Computed values

[DFT-r2SCAN] ZnBe2S3 in Fdd2, (100) surface: surface energy σ = 0.61 J/m2
[DFT-r2SCAN] triclinic CuMg2IrO6 in #1, (101) surface plane (remark: may be polar): surface energy σ = 1.08 J/m2
[DFT-r2SCAN] orthorhombic V4GaN2 in #63, (001) surface plane: surface energy σ = 2.03 J/m2
[r2SCAN+rVV10] orthorhombic Ba2Ag5Zn5 in #38, (011) surface plane: surface energy σ = 0.87 J/m2
[DFT-r2SCAN] tetragonal Ga15SbTe8Se32 in #82, (100) surface plane: surface energy σ = 0.22 J/m2
[r2SCAN+rVV10] cubic ordered Ge0.125Si0.875 in #215, (311) surface plane: surface energy σ = 1.58 J/m2
[r2SCAN+rVV10] cubic Ti4Cd2N in #227, (100) surface plane: surface energy σ = 1.57 J/m2
[DFT-r2SCAN] tetragonal SrMg3Zn12Te16 in #119, (001) surface plane: surface energy σ = 0.38 J/m2
[DFT-r2SCAN] Rh2PtSn4 in C2/m, (510) surface: surface energy σ = 1.05 J/m2
[DFT-r2SCAN] Ti3PtC in Cmcm, (010) surface: surface energy σ = 2.27 J/m2
[DFT-r2SCAN] monoclinic La2Ir2In in #15, (101) surface plane: surface energy σ = 0.96 J/m2
[DFT-r2SCAN] orthorhombic ZrFe2SiC in #63, (111) surface plane: surface energy σ = 2.35 J/m2